Simulation summary

The band of the bend of CH bonded to two C and Rh (mixed with the C-C stretch of CH bonded to two C and Rh; the highest in wavenumber of 6 such; 2 modes per cell) at the reacting site after the step RuCp2 → Ru(C5H5)* + C5H5* on bare Rh(111) (1.0 nm² cell) was studied in r²SCAN+rVV10 (remark: such values missed their lab check in r2SCAN+rVV10; the product may have lower forms), where its mean harmonic wavenumber weighted by IR intensity equals 1373 1/cm and its harmonic frequency of the deuterated isotopologue (D replacing H) equals 1252 1/cm. The band of the O-H stretch of OH bonded to Al and Hf (one mode per cell) at the reacting site after the step O-H* + HfCl4 → O-HfCl3* + HCl on a-Al2O3 surface at a coverage of 7.2 OH/nm² (simulation cell of 1.1 nm²) was studied in rev-vdW-DF2 (remark: such values missed their lab check in r2SCAN+rVV10; one small patch, and a learned potential made the glass; other bonds also changed, which the equation doesn't show; the product may have lower forms), where its harmonic wavenumber equals 3703 1/cm. The band of the skeletal bend at CH bonded to two C and Ru (mixed with the bend of CH bonded to two C and Ru; skeletal bend at Ru bonded to five C and four W; the higher in wavenumber of 2 such; 2 modes per cell) at the reacting site after the step RuCp2 → Ru(C5H5)* + C5H5* on bare W(110) (1.1 nm² cell) was studied in DFT-PBEsol (remark: such values missed their lab check in r2SCAN+rVV10; the product may have lower forms), where its mean harmonic wavenumber weighted by IR intensity equals 805 1/cm. The band of the symmetric C-H stretch of CH3 bonded to three Ru (2 modes per cell) at the reacting site before the step AlMe2* → AlMe* + Me* (earlier: AlMe3 monomer dissociates at its bond to Me) on bare Ru(0001) surface (simulation cell of 1.0 nm²) was studied in r²SCAN+rVV10 (remark: such values missed their lab check in r2SCAN+rVV10; one Me had left the Al atom beforehand, which the equation doesn't show; other bonds also changed, which the equation doesn't show), where its mean harmonic wavenumber weighted by IR intensity equals 2763 1/cm, its Morse-estimated fundamental ν01 equals 2616 1/cm and its harmonic frequency of the deuterated isotopologue (D replacing H) equals 1982 1/cm.